monoclinic Pt2AgNiSi4 (Pm), biaxial ε∥ = +3%, (001) plane / DFT-PBEsol / volume 14.9 Å³ per atom
ferroelectric LiTaO3 (R3c) / DFT-PBEsol (remark: doubtful) / orientationally averaged effective hole mass (harmonic average) 1.878 m₀
rhombohedral W2CoAl3 (R-3m) / rSCAN / N(E) within ~0.2 eV of EF 0.283 states/eV per atom
rhombohedral Pd2CuSn4 (R-3m) / GAM / volume 22.6 Å³ per atom
Cs3RbS2 (P-4m2) / r2SCAN+rVV10 / heat of formation -1.29 eV atom⁻¹
AgCuIn (P-6m2) / DFT (LDA) / N(E) within ~0.4 eV of EF 0.247 states/eV per atom
monoclinic YScTl2Se4 (P2/m) / DFT-r2SCAN / polycrystalline transverse sound velocity 2.033 km s⁻¹ / elastic-constant Debye temperature TD 222.3 K
monoclinic Rb4HClBr2 (P2/m) / r2SCAN-L (remark: doubtful) / CBM effective mass 0.97 m₀
rhombohedral Pb3CdS2Se2 (R3m), -2.25% (11-20) biaxial strain, out-of-plane dimension fixed / DFT-HSE06 / theoretical min. direct gap 0.889 eV / elastic strain energy 11.97 meV/atom / avg. in-plane stress (+ = tension) -3.316 GPa
tetragonal Ta2Mo3 (I4/mmm) / EAM (force field) (remark: without LO-TO splitting) / highest phonon wavenumber at q = 0 (without LO–TO splitting) 212 cm⁻¹
calcite-type FeBO3 (R-3c), +2% uniaxial strain parallel to [0001] / DFT-PBEsol (remark: doubtful) / CBM effective mass 1.73 m₀
tetragonal YFeGa (P4/nmm), +2% (110) biaxial strain, out-of-plane dimension fixed / PET-OMAD-S (machine-learned potential) / elastic strain energy 7.543 meV/atom / avg. in-plane stress (+ = tension) 3.256 GPa